First-principles data

GaAs (space group F-43m), ordered alloy with C on 1 of 8 As sites, neutral Ga8As7C cell of symmetry F-43m, in tension along [111], other stresses relaxed / r²SCAN / true tensile stress (at 1% tensile strain): 1.25 GPa / true tensile stress (at 2.5% tensile strain): 3.06 GPa / true tensile stress (at 5% tensile strain): 6.01 GPa / true tensile stress (at 7.5% tensile strain): 8.64 GPa / true tensile stress (at 10% tensile strain): 10.8 GPa / true tensile stress (at 12.5% tensile strain): 11.9 GPa
Ru (ruthenium metal) (space group P63/mmc), tensile loading in the [0001] direction, uniaxial stress state / GGA-PBEsol / true tensile stress (at 1% tensile strain): 5.96 GPa / true tensile stress (at 2.5% tensile strain): 14.3 GPa / true tensile stress (at 5% tensile strain): 26.7 GPa
AlN (aluminum nitride) (space group P63mc), wurtzite phase, strained uniaxially along the (0001) normal, zero transverse strain / GGA-PBEsol / true tensile stress (at 1.2% tensile strain): 4.25 GPa / true tensile stress (at 3% tensile strain): 10.6 GPa / true tensile stress (at 6% tensile strain): 20.6 GPa / true tensile stress (at 9% tensile strain): 29.3 GPa / true tensile stress (at 12% tensile strain): 36.0 GPa / true tensile stress (at 15% tensile strain): 39.2 GPa
RuAl (ruthenium aluminide) (space group Pm-3m), stretched along [100] with all other stress components relaxed to a constant 2 GPa hydrostatic tension, stress and strain in excess of their hydrostatic values / r²SCAN / true tensile stress (at 15% tensile strain): 24.9 GPa / true tensile stress (at 16.4% tensile strain): 25.7 GPa / true tensile stress (at 17.5% tensile strain): 25.2 GPa / true tensile stress (at 18.1% tensile strain): 24.5 GPa / true tensile stress (at 18.8% tensile strain): 23.6 GPa / true tensile stress (at 20% tensile strain): 22.1 GPa